Formula, Symmetry, System, Method, Remark, Result
rutile TiO2 with 1 Be for Ti and 1 interstitial Be in 8 formula units, -, "lowest arrangement found, stress-free, space group P1", HSE06 on r2SCAN+rVV10 geometries, not checked against measurements; the rutile cell is partly reconstructed, calculated band gap 3.85 eV
cyclo[CH(SiH3)CHCHCHCH] adsorbed on Si-terminated hexagonal MoSi2(10-11), -, -, rev-vdW-DF2, -, zero-point energy change on adsorption 0.03 eV; net Bader charge on the adsorbate -1.07 e; work function change on adsorption (one adsorbate per 1.07 nm²) -0.50 eV; highest harmonic wavenumber of the adsorbate 3106 cm-1
"surface-bound SiCl3CH2CHCH2 on IrSi (011) in the b < a < c axis setting, Si-terminated", -, -, rev-vdW-DF2, -, shortest bond from adsorbate C to surface Si 1.89 Å; shortest bond from adsorbate C to surface Ir 2.21 Å; longest C-C bond length within the adsorbate 1.54 Å; C-Si bond length within the adsorbate 1.87 Å; longest Si-Cl bond length within the adsorbate 2.06 Å
the gas-phase reaction WF6(NH3) → WF6 + NH3, -, -, ωB97M(2)//PBE0-D3(BJ), this method missed its lab check, bond dissociation enthalpy at 298 K 44.3 kJ/mol
a-Si3N4 with 4.3 NH2/nm² and 4.3 NH/nm², -, "tricarbonyl(trimethylenemethane)ruthenium adsorbed on a full inhibitor layer of butyltrihydroxysilane (bound by Si(nBu)(OH)3 + NH2* → SiC4H11O3* + NH3; 3.4 per nm²), less one molecule per cell,, in-plane cell area 1.16 nm², pressure of the gas 10 Pa", transition-state theory on optB88-vdW//r2SCAN+rVV10, not checked against measurements; one patch of a glass that a learned potential made; the reference layer relaxed to a lower form; the slab has a lower form; with estimated vibrations, "log10 of the equilibrium fractional coverage by the intact molecule, ignoring reactions (250 °C) -5.3"
the gas-phase reaction [Sr(OEt)2]2 → 2 Sr(OEt)2, -, -, r2SCAN-D4//PBE0-D3(BJ), not checked against measurements, dissociation enthalpy at 298 K 239.0 kJ/mol
ThSi2-type yttrium disilicide, No. 141, structure optimized with r2SCAN, r2SCAN + Boltzmann transport with a constant mean free path, this method missed its lab check, ordinary weak-field Hall coefficient at 295 K (negative if electron-like) (field along a) -0.847 ×10⁻¹⁰ m³/C; ordinary weak-field Hall coefficient at 295 K (negative if electron-like) (field along c) -4.61 ×10⁻¹⁰ m³/C; ordinary weak-field Hall coefficient at 295 K (negative if electron-like) (averaged over directions) -2.10 ×10⁻¹⁰ m³/C
the reaction SiFI* → SiI* + F* on Si-terminated MnP-type RhSi(011) (axes b < a < c), -, -, harmonic transition-state theory on RPBE//rev-vdW-DF2, -, "log10 of the forward rate constant in s⁻¹ (200 °C) 7.2; log10 of the forward rate constant in s⁻¹ (300 °C) 8.1; log10 of the forward rate constant in s⁻¹ (400 °C) 8.8; log10 of the backward rate constant in s⁻¹ (300 °C, per site at unit coverages) 6.3"
gas-phase reaction Si(CH3)3(OCH3) + HOSiH2OSiH2OH → Si(CH3)3(OSiH2OSiH2OH) + CH3OH, -, path: proton relay through the neighboring OH; second reactant: a molecular model of a pair of neighbouring silanols; surface modeled: silica, ωB97X-D3(BJ), -, "activation entropy at 298 K and 1 bar (from separated reactants, singlet path) -234.9 J/(mol K); zero-point contribution to the activation enthalpy (from separated reactants, singlet path) 7.9 kJ/mol"
pristine Mo(110), -, "surface Mo atom (bonded to 10 Mo, and to 3 C of the adsorbate; 0.1 Å above the adsorbate-free surface's top heavy atom) beside intact adsorbed acetylacetone (enol), adsorbate coverage of 0.89 per nm²", PBEsol ΔSCF on r2SCAN+rVV10 geometries, "its lab check passed, but had no case like this", "core-level Mo 3d5/2 binding energy (from the Fermi level, calibrated to one measured line) 227.79 eV; core-level Mo 3d5/2 binding-energy shift (relative to the substrate's own line) -0.10 eV"
the gas-phase dissociation NbF5(OH2)⁺ (rearranged) → NbF5⁺ + H2O, -, -, ωB97M-V//ωB97X-D3(BJ), not checked against measurements, dissociation energy at 0 K 2.32 eV
pre-reaction complex of the gas-phase insertion MoF5 + SiCl2 → Mo(SiCl2F)F4, -, calculated as a doublet, PW6B95-D3(BJ)//ωB97X-D3(BJ), not checked against measurements, enthalpy at 298 K relative to the separated reactants -95.3 kJ/mol